With PBEsol (partly with r²SCAN force constants) + T-matrix and Boltzmann transport, we obtain for As at the In position in ZnInGaO4 (space group R3m) (modeled as ordered, q = +2 defects at 1E20/cm³, no phonon scattering by electrons or holes) (remark: the same calculation in r2SCAN missed its lab check on dopants that give free carriers; the defect's scattering is probably a little low; the real, disordered material conducts heat much less well) a lattice thermal conductivity at 300 K (perpendicular to c) of 21.8 W/(m K) and a lattice thermal conductivity at 300 K (along c) of 16.7 W/(m K).